## Rb2BaCd2Se3S (Cm)
TPSSh results
remark: doubtful: it includes the strain energy of another functional's geometry
excess enthalpy over a mechanical mixture of C2/m Rb2BaCd2Se4 and C2/m Rb2BaCd2S4: 5.489 meV/atom

## Rb2BaCd2SeS3 (Cm)
r²SCAN results
excess enthalpy over a mechanical mixture of C2/m Rb2BaCd2Se4 and C2/m Rb2BaCd2S4: 7.444 meV/atom